Simulation summary

crystal, symmetry, system, method, remark, result
MgZrRu4, F-43m, "+3% biaxial strain in the (001) plane, other dimensions held", PET-OMAD-S (machine-learned potential), -, elastic strain energy 29.74 meV atom⁻¹; direction-averaged in-plane stress σ_ip (positive for tension) 10.56 GPa
HgTe, F-43m, +2% uniaxial strain along [111], DFT-LDA, -, elastic strain energy 2.167 meV atom⁻¹; uniaxial stress (tension positive) 1.159 GPa
BaIrSiO₆, "P312, no. 149", -1% uniaxial deformation along [112̄0], DFT (PBEsol), doubtful, elastic strain energy 0.479 meV atom⁻¹; uniaxial stress (tension positive) -1.139 GPa
BeAg₂GeS₄, "I4̄, no. 82", sheared by +1.12% between the [110] and [001] axes, PET-MAD-S 1.6 (machine-learned potential), -, elastic strain energy 0.195 meV atom⁻¹; τ 0.289 GPa
2H-AlN, -, "-2.4% (112̄0) biaxial strain, out-of-plane dimension fixed", MEAM (force field), -, elastic strain energy 20.34 meV atom⁻¹; direction-averaged in-plane stress σ_ip (positive for tension) -13.49 GPa
CaIn₂O₄, "Cmcm, no. 63", "+1.5% (100) biaxial strain, out-of-plane dimension fixed", SevenNet-l3i5+D3(BJ) (machine-learned potential), -, elastic strain energy 5.780 meV atom⁻¹; direction-averaged in-plane stress σ_ip (positive for tension) 4.653 GPa
GaAl₂N₃, "I4/mmm, no. 139", "+1.6% (001) biaxial strain, out-of-plane dimension fixed", r2SCAN meta-GGA, -, elastic strain energy 7.741 meV atom⁻¹; direction-averaged in-plane stress σ_ip (positive for tension) 8.943 GPa
chalcopyrite ZnGeP2, I-42d, -0.5% biaxial strain in the (001) plane, r2SCAN meta-GGA, -, elastic strain energy 0.441 meV atom⁻¹; direction-averaged in-plane stress σ_ip (positive for tension) -0.716 GPa
wurtzite BeO, "P6₃mc, no. 186", sheared by +3.6% between the [112̄0] and [0001] axes, r2SCAN+rVV10, -, elastic strain energy 4.066 meV atom⁻¹; τ 5.264 GPa
BaMgBiF, P4/nmm, -2% biaxial strain in the (001) plane, r2SCAN+D3(BJ), -, elastic strain energy 4.830 meV atom⁻¹; direction-averaged in-plane stress σ_ip (positive for tension) -1.502 GPa
cristobalite-type PNO, "I2₁2₁2₁, no. 24", +0.8% uniaxial deformation along [100], PET-OMat-S (machine-learned potential), -, elastic strain energy 0.239 meV atom⁻¹; uniaxial stress (tension positive) 0.735 GPa
AlB₂N₃, "Cmc2₁, no. 36", +2% equibiaxial strain in (001), r2SCAN meta-GGA, -, elastic strain energy 12.39 meV atom⁻¹; direction-averaged in-plane stress σ_ip (positive for tension) 13.75 GPa
zinc-blende CdSe, "F4̄3m, no. 216", +2.4% equibiaxial strain in (110), r2SCAN meta-GGA, -, elastic strain energy 7.537 meV atom⁻¹; direction-averaged in-plane stress σ_ip (positive for tension) 1.872 GPa
alpha-Sb₂Te₃, -, -0.8% uniaxial deformation along [11̄00], optB88-vdW, -, elastic strain energy 0.328 meV atom⁻¹; uniaxial stress (tension positive) -0.389 GPa
ordered In₀.₅Al₀.₅P₀.₇₅Sb₀.₂₅, "R3m, no. 160", +1% equibiaxial strain in (112̄0), PET-OMat-S (machine-learned potential), -, elastic strain energy 1.832 meV atom⁻¹; direction-averaged in-plane stress σ_ip (positive for tension) 1.154 GPa
rock-salt CaO, Fm-3m, -1% biaxial strain in the (110) plane, r2SCAN meta-GGA, -, elastic strain energy 2.448 meV atom⁻¹; direction-averaged in-plane stress σ_ip (positive for tension) -2.598 GPa
ordered Ga₀.₂₅Al₀.₇₅As₀.₅Sb₀.₅, "P3m1, no. 156", sheared by +2.25% between the [0001] and [112̄0] axes, MS1, doubtful: the cell may not be fully relaxed, elastic strain energy 1.946 meV atom⁻¹; τ 0.606 GPa
litharge (PbO), -, +1.5% uniaxial deformation along [001], rev-vdW-DF2, "doubtful: the pseudopotential, basis or grid may have caused an error", elastic strain energy 0.001 meV atom⁻¹; uniaxial stress (tension positive) 0.225 GPa
ordered Ge₀.₅Sn₀.₅S₀.₇₅Se₀.₂₅, "R3m, no. 160", sheared by +3.38% between the [11̄00] and [0001] axes, PBE0, doubtful: it relaxed to a cell whose proportions differ from the given one's by over 8%, elastic strain energy 1.903 meV atom⁻¹; τ 0.857 GPa
Ga3Al2AsSb4, Imm2, "+1.5% uniaxial strain along [010], other dimensions held", DFT (PBEsol), -, elastic strain energy 1.939 meV atom⁻¹; uniaxial stress (tension positive) 1.486 GPa
PbSnSSe, P2/m, -1.5% uniaxial strain along [100], r2SCAN+rVV10, -, elastic strain energy 0.893 meV atom⁻¹; uniaxial stress (tension positive) -0.749 GPa
Ga2MoWO8F2, P-4m2, "+1.6% uniaxial strain along [100], other dimensions held", PET-OMat-S+D3(BJ) (machine-learned potential), -, elastic strain energy 2.131 meV atom⁻¹; uniaxial stress (tension positive) 3.155 GPa
Rb₂BiSbO₄, "C2, no. 5", +3% uniaxial deformation along [100], r2SCAN meta-GGA, -, elastic strain energy 1.920 meV atom⁻¹; uniaxial stress (tension positive) 0.965 GPa
L12 Au₃Cu, -, +1% equibiaxial strain in (110), r2SCAN meta-GGA, -, elastic strain energy 1.161 meV atom⁻¹; direction-averaged in-plane stress σ_ip (positive for tension) 1.441 GPa
hexagonal diamond Si, -, +3% equibiaxial strain in (101̄0), DFT-LDA, -, elastic strain energy 22.87 meV atom⁻¹; direction-averaged in-plane stress σ_ip (positive for tension) 5.824 GPa
Si₂CGe, "Fmm2, no. 42", -0.8% uniaxial deformation along [001], MACE-MPA-0 (machine-learned potential), -, elastic strain energy 0.231 meV atom⁻¹; uniaxial stress (tension positive) -0.576 GPa
cubic Li₃Sb, -, +1% equibiaxial strain in (001), r2SCAN meta-GGA, -, elastic strain energy 0.408 meV atom⁻¹; direction-averaged in-plane stress σ_ip (positive for tension) 0.487 GPa
ZrSHCl, "R3m, no. 160", "ε = +2.4% along [11̄00], all other strain components zero", DFT-LDA, -, elastic strain energy 5.463 meV atom⁻¹; uniaxial stress (tension positive) 4.490 GPa
NiPtCu₈, "P4/m, no. 83", +1.6% equibiaxial strain in (001), HSE06 hybrid DFT, -, elastic strain energy 2.432 meV atom⁻¹; direction-averaged in-plane stress σ_ip (positive for tension) 1.972 GPa
SiO₂, "P6₃22, no. 182", sheared by +3.38% between the [112̄0] and [11̄00] axes, r2SCAN meta-GGA, -, elastic strain energy 1.131 meV atom⁻¹; τ 1.095 GPa
Al₃P₂As, "P3m1, no. 156", -0.75% uniaxial deformation along [11̄00], DFT (PBEsol), -, elastic strain energy 0.451 meV atom⁻¹; uniaxial stress (tension positive) -0.873 GPa
AlP, P42/mnm, +1% biaxial strain in the (100) plane, BEEF-vdW, -, elastic strain energy 1.602 meV atom⁻¹; direction-averaged in-plane stress σ_ip (positive for tension) 1.281 GPa